First-principles data

With r²SCAN+rVV10, we obtain for neutral Nb_W in niobium tungsten selenide NbWSe4 (space group P-6m2, no. 187) (24-atom cell) (remark: doubtful) an average DOS within approximately ±0.4 eV of the Fermi level of 0.504 states/eV per atom. With r²SCAN+rVV10, we obtain for PbHg2Sn2S5 (space group I4/mmm) an average DOS within approximately ±0.4 eV of the Fermi level of 0.149 states/eV per atom. Calculations on Ca2Pb3Sn3 intermetallic (space group P-4m2, no. 115) with LDA (remark: doubtful) yield an average DOS within approximately ±0.4 eV of the Fermi level of 0.474 states/eV per atom. With GGA-PBE, we obtain for N_C (site 2 of 4) in tantalum niobium carbide Ta5Nb2C7 (space group C2/m, no. 12) (7.14% N) an average DOS within approximately ±0.4 eV of the Fermi level of 0.327 states/eV per atom. With GGA-PBE, we obtain for Be4CuZn intermetallic (space group F-43m, no. 216) an average DOS within approximately ±0.4 eV of the Fermi level of 0.166 states/eV per atom. With rSCAN, we obtain for a sheet of tungsten molybdenum telluride WMoTe4 an average DOS within approximately ±0.4 eV of the Fermi level of 0.203 states/eV per atom. Calculations on B2 MoW (space group Pm-3m, no. 221) with GGA-PBEsol yield an average DOS within approximately ±0.4 eV of the Fermi level of 0.534 states/eV per atom, a Drude plasma energy ħω_p averaged over directions of 7.687 eV, an orientationally averaged ρλ figure of merit of 6.946 10⁻¹⁶ Ω m² and a ΔH_mix from the Im-3m end members Mo and W of -10.19 meV/atom. With GGA-PBEsol, we obtain for neutral Zn_Li (site 4 of 4) in Li4Rh2ZnPb intermetallic (space group R3m, no. 160) (32-atom cell) an average DOS within approximately ±0.4 eV of the Fermi level of 0.356 states/eV per atom.